Calculations on BaZnAl$_{3}$ (I4mm) with DFT (r2SCAN) yield a states at the Fermi level of 0.34 per eV per atom.
With DFT (r2SCAN), we obtain for BaSr2Ag9 (R-3m) a states at the Fermi level of 0.45 per eV per atom.
Calculations on ordered Sr$_{1.5}$Ca$_{1.5}$Au$_{2}$ (Amm2) with DFT (r2SCAN) yield a states at the Fermi level of 0.70 per eV per atom.
With DFT (r2SCAN), we obtain for Ca5Pt2In (I4/mcm) a states at the Fermi level of 0.29 per eV per atom.